Calculated properties

Crystal	Theory	Remark	Result
single-layer PdSe2 in contact with Au(110)	r2SCAN+rVV10	-	unrelaxed work of separation 1.01 J/m²; spacing 2.08 Å; work function of the contact 5.00 eV; change of vacuum level on adding the sheet -0.260 eV
Cr(110) bonded to YPO4(100) (zircon type)	r2SCAN+rVV10	this method failed a lab check: a work of adhesion's change between two substrates	work of separation 1.16 J/m²; work of adhesion (at most twice the metal's surface energy) 1.16 J/m²; contact angle 129 degrees